Q: What does r2SCAN ΔSCF on r2SCAN+rVV10 geometries give for an O atom (in C2H6HfO2; bonded to C and Hf, and to Hf of the surface) of the adsorbed product of the step O-H* + O-Hf(OMe)3* → (O)2Hf(OMe)2* + MeOH (earlier: Hf(OMe)4 monomer binds at O-H and loses OMe as MeOH) on hydroxylated m-HfO<sub>2</sub>(-111) with terminal and bridging OH coverages of 2.3 and 2.3 nm⁻² (coverage 0.76 per nm²) (remark: not checked against measurements; the product may have lower forms)?
A: The O 1s core-electron binding energy shift (ΔCEBE) relative to O bonded to both C and Hf in gas-phase tetramethoxyhafnium is -0.47 eV, the initial-state part of the O 1s shift (relative to O bonded to C and Hf in gaseous Hf(OMe)4) is 0.82 eV and the final-state (screening) part of the O 1s shift (relative to O bonded to C and Hf in gaseous Hf(OMe)4) is -1.29 eV.